{"formula": "PbSiC2", "sg": "P3m1", "case": "P3m1-ordered, unlike-pair fraction 38%", "xc": "PET-OMat-S (machine-learned potential)", "average volume per atom [Å³ per atom]": 14.4}
{"formula": "MoSSe", "sg": "P6_3mc", "case": "ε_biax = +1.5% in the (0001) plane", "xc": "LDA", "average volume per atom [Å³ per atom]": 18.5}
{"formula": "GaAlAs2", "sg": "C222", "case": "+1.5% biaxial strain in the (010) plane", "xc": "PBE", "average volume per atom [Å³ per atom]": 24.2}
{"formula": "ordered Hf0.5Zr0.5TaO4", "sg": "Pm", "xc": "PBEsol", "average volume per atom [Å³ per atom]": 10.9}